DFT results

Compound	Space group	Case	Method	Result	experiment
wurtzite BeO	-	-	DFT-PBE	unit-cell parameter a 2.713 Å; lattice constant c 4.407 Å; density ρ 2.956 g cm⁻³; average nearest-neighbour interatomic distance 1.657 Å	a = 2.698, c = 4.376 Å (wurtzite), density 3 g/cm³ (fiber)
NiCoFe2	P4/mmm, tetragonal	ε_biax = +1% in the (001) plane	DFT-PBE	unit-cell parameter a 2.920 Å; density ρ 8.226 g cm⁻³; average nearest-neighbour interatomic distance 2.470 Å; min. Co–1NN distance 2.468 Å; maximum distance from Co to its first-shell neighbors 2.920 Å; strain perpendicular to the (001) plane -1.724 %	-